{"compound": "Cs3GaWO6", "space_group": "P2/m", "method": "HSE06", "calculated bandgap energy [eV]": 4.82}
{"compound": "KNbO2F2", "space_group": "P21/m", "method": "HSE06", "calculated bandgap energy [eV]": 5.32}
{"compound": "K4HgC16", "space_group": "P-3m1", "method": "PBEsol", "calculated bandgap energy [eV]": 0.00}
{"compound": "Li3GeS2Cl", "space_group": "P21/m", "method": "r²SCAN", "calculated bandgap energy [eV]": 1.35}
{"compound": "Be3Pt2Se5", "space_group": "I-4m2", "method": "HSE06", "calculated bandgap energy [eV]": 2.10}
{"compound": "SnTe2", "space_group": "P3m1", "method": "r²SCAN", "calculated bandgap energy [eV]": 0.00}
{"compound": "calcium metaborate", "space_group": "Pbcn", "method": "HSE06", "calculated bandgap energy [eV]": 7.23}
{"compound": "NaIn2", "space_group": "Imma", "method": "r²SCAN", "calculated bandgap energy [eV]": 0.00}
{"compound": "Ba4Hf3PoO12", "space_group": "I4/m", "method": "HSE06", "calculated bandgap energy [eV]": 3.90}
{"compound": "NaAlSiS4", "space_group": "I-4", "method": "an optimally tuned hybrid", "calculated bandgap energy [eV]": 5.93}
{"compound": "CaCuSb", "space_group": "P63/mmc", "method": "r²SCAN", "calculated bandgap energy [eV]": 0.00}
{"compound": "Cd3Br2F4", "space_group": "R-3m", "method": "HSE06", "calculated bandgap energy [eV]": 3.33}